YScNb2Ge2 (P4mm) / r2SCAN (remark: metallic, and in good metals electrons carry most of the heat) / Pugh ratio (K/G): 2.19 / speed of sound (longitudinal): 5.32 km s⁻¹ / transverse elastic wave velocity vt: 2.83 km s⁻¹ / Debye-averaged speed of sound: 3.17 km s⁻¹ / θD: 346 K / minimum lattice thermal conductivity: 0.82 W/(m·K)
RbLiTiCl6 (P312) / r2SCAN+rVV10 / density-of-states mass of conduction electrons: 13 m_0 / effective conduction band density of states (300 K): 1.2e+21 cm⁻³ / energy separation between the two lowest conduction bands: 0.00 eV / effective mass (holes): 11 m_0 / DOS effective mass m*_DOS (holes): 17 m_0 / effective valence band density of states (300 K): 1.7e+21 cm⁻³
Ni2IrAu (P4/mmm) / r2SCAN + SOC / anisotropy constant K: -4.94 MJ/m³ / anisotropy energy E_ani: -0.55 meV per magnetic atom
Ta4Nb3Au (Pmmm) / r2SCAN / tantalum 5d density of states at the Fermi energy per eV per tantalum atom: 0.79 / niobium 4d density of states at the Fermi energy per eV per niobium atom: 0.81 / gold 5d density of states at the Fermi energy per eV per gold atom: 0.20
Sr6RhRu2O12 (C2/m) / r2SCAN / bulk modulus K: 141 GPa
Ba2SmBiO6 (R-3) / r2SCAN / effective hole mass parallel to the ab plane: 3.3 m_0 / mh* along c: 3.2 m_0
Tm2GeAt2 (P-3m1) / r2SCAN+rVV10 / effective hole mass parallel to the ab plane: 0.48 m_0 / mh* along c: 4.8 m_0
3R-WSe2 (R3m) / r2SCAN+rVV10 / electric field gradient Vzz at W: -17.2 ×10²¹ V/m² / W-site field-gradient asymmetry parameter: 0.00